First-principles data

- LiP (P21/c), Sn substituting for P (Sn(P)) (4-fold site), 1 in 32: SevenNet-l3i5 (machine-learned potential) energy of substitution 0.98 eV
- AlInPt2Mg4 (P-6m2), Zn substituting for In (Zn(In)), 1 in 4: GGA-PBEsol energy of substitution -0.05 eV
- GeS2 (P42/nmc), I substituting for S, 1 in 16: HSE06+D3(BJ) (remark: doubtful: it includes the strain energy of another functional's geometry) energy of substitution 1.86 eV
- W2OF8 (C2/m), Ta substituting for W (Ta(W)), 1 in 6: r²SCAN (remark: doubtful: it includes the strain energy of another functional's geometry) energy of substitution -3.68 eV
- Ta2N (P-31m), Pb substituting for Ta (Pb(Ta)), 1 in 18: SevenNet-0 (machine-learned potential) energy of substitution 3.87 eV
- PbB2Se4 (I422), Bi substituting for Se (Bi(Se)), 1 in 16: r²SCAN energy of substitution 2.64 eV
- A15 SnTa3, Al substituting for Sn (Al(Sn)), 1 in 16: r2SCAN+SOC (remark: doubtful: it includes the strain energy of another functional's geometry) energy of substitution -0.26 eV
- 1T'-TaTe2, Hf substituting for Ta (Hf(Ta)) (site 1 of 2), 1 in 9: TM (remark: doubtful: it includes the strain energy of another functional's geometry) energy of substitution -0.84 eV
- ThSi2-type YSi2 (I41/amd), Ag substituting for Y, 1 in 18: HSE energy of substitution 3.96 eV
- Ag2Sn (C2/m), Si substituting for Sn, 1 in 12: PET-MAD-S 1.6 (machine-learned potential) energy of substitution 0.87 eV
- TiRhCuAl (F-43m), Ga substituting for Al, 1 in 8: r²SCAN energy of substitution 0.44 eV
- BiBaLi (P63/mmc), Sb substituting for Bi (Sb(Bi)), 1 in 8: HSE (remark: doubtful: it includes the strain energy of another functional's geometry) energy of substitution -0.31 eV
- PtPdSi (Pnma), Au substituting for Pd, 1 in 8: GGA-PBEsol energy of substitution 1.19 eV
- Ti6Li2O13 (C2/m), Sn substituting for Ti (Sn(Ti)) (site 2 of 3), 1 in 12: HSE (remark: doubtful: the cell isn't fully relaxed) energy of substitution 5.28 eV
- Ag3Ba5 (Fmmm), Cu substituting for Ag (Cu(Ag)) (10-fold site), 1 in 12: MACE-MPA-0 (machine-learned potential) energy of substitution 0.77 eV
- TaLu3O7 (C2221), Pb substituting for Lu (Pb(Lu)) (7-fold site), 1 in 12: r²SCAN energy of substitution 7.74 eV
- VZr4CN4 (Cm), Hf substituting for Zr (Hf(Zr)) (site 4 of 4), 1 in 12: HSE energy of substitution 0.15 eV
- Cu3Au-type InPt3, Ta substituting for In (Ta(In)), 1 in 8: AM05 (remark: doubtful: it includes the strain energy of another functional's geometry) energy of substitution -2.34 eV
- IrO2 (P42/mnm), Re substituting for Ir, 1 in 8: LAK (remark: doubtful: it includes the strain energy of another functional's geometry) energy of substitution -2.19 eV
- alpha-cristobalite GeO2, Pb substituting for Ge (Pb(Ge)), 1 in 8: MACE-MPA-0 (machine-learned potential) energy of substitution 3.33 eV
- TaHfS2Se2 (C2/m), P substituting for S (P(S)), 1 in 12: rVV10 energy of substitution 1.43 eV
- Co3Y2Ge (R-3m), Zr substituting for Y (Zr(Y)), 1 in 8: r²SCAN energy of substitution -0.28 eV
- Zr2Si (I4/mcm), Sb substituting for Zr, 1 in 16: r²SCAN (remark: doubtful: it includes the strain energy of another functional's geometry) energy of substitution 1.44 eV
- Cu2Pd5Sb (Fmmm), Pb substituting for Sb (Pb(Sb)), 1 in 4: GGA-PBEsol energy of substitution 0.93 eV